Simulation summary

GGA-PBEsol gives Li2BaCaP2 in P-3m1 (remark: without LO-TO splitting) an ω_max(Γ) of 417 cm-1.
r2SCAN+rVV10 gives a sheet of HfSnSSe3 in Pm (1 layer) (remark: doubtful: the gap is so narrow that the bands may be crossed or inverted) a theoretical band-gap energy of 0.1 eV.
SevenNet-0 (machine-learned potential) predicts that the point defect N_O in Sr₂ScRuO₆ in R3̄, rhombohedral (1 in every 18 substituted) (remark: not the ground state) has a substitution energy of 3.7 eV.
GGA-PBEsol predicts that Ni₇Cu₂(101̄0) in P6̄2m, hexagonal (11.7 Å thin film) has a work function Φ of 5.1 eV.
HSE gives the (010) surface of PdAgS4 in P2/c (3.9 Å film) a work function Φ of 5.5 eV.
r²SCAN predicts that TiCuSb(001) in I4/mmm, tetragonal (13.4 Å thin film) has a work function Φ of 3.7 eV.
GGA-PBEsol gives Cr₂Hf₂C₃(001) in C2/m, monoclinic (9.7 Å thin film) a work function Φ of 4.2 eV.
HSE12s gives Sr2ZnGeN in P-1 an electronic DOS in a window of about ±0.4 eV centered on the Fermi energy of 0.438 states/eV per atom.